Computed values

According to r2SCAN+D3(BJ), a neutral Ag-on-Sc antisite defect (Ag_Sc) (8-fold site) in Sc4PdAg3 in No. 123 (32-atom cell) has a mean density of states in a window of roughly ±0.4 eV centred on E_F of 0.761 states/eV per atom.
At the rev-vdW-DF2 level, Pt3TeSe5 in No. 8 shows a mean density of states in a window of roughly ±0.4 eV centred on E_F of 0.315 states/eV per atom.
According to r²SCAN, neutral interstitial Ca (Ca_i) in Ca6Mg2N in No. 225 (36-atom cell) has a mean density of states in a window of roughly ±0.4 eV centred on E_F of 0.729 states/eV per atom.
According to rev-vdW-DF2, a neutral Ti vacancy (V_Ti) in TiRhCo2 in No. 123 (32-atom cell) has a mean density of states in a window of roughly ±0.4 eV centred on E_F of 1.417 states/eV per atom, a degree of spin polarisation around E_F of -12.03 %, a net μ_spin per cell of 5.138 μ_B and a largest on-site spin moment of 0.493 μ_B.